Calculated properties

1. KNiCr4S8 (space group C2/m), (20-1) surface: RPBE adsorption energy of intact H$_{2}$O (RPBE) -0.44 eV